First-principles data

the gas-phase dissociation WO2(OH) → WO2 + OH by CCSD(T)//ωB97X-D3(BJ) (remark: not checked against measurements) -> bond dissociation energy at 0 K 5.22 eV
gas-phase dissociation NMe2Pr → (CH3)2NCH2CH2 + CH3, parent molecule: N,N-dimethylpropylamine by ωB97M-V//ωB97X-D3(BJ) (remark: not checked against measurements) -> bond dissociation energy at 0 K 3.79 eV